Calculated properties

At the DFT (r2SCAN) level, Ag occupying Ti sites at the (113) twin plane in C54 TiSi₂ (solute density 1.4 per nm², axis labels chosen so that a < b < c) shows a shortest Ag-Si contact of 2.54 Å, a shortest Ag-Ti contact of 3.11 Å, a net Bader charge of the Ag solute atom of -0.40 e and a normal expansion relative to the clean grain boundary of 0.05 Å.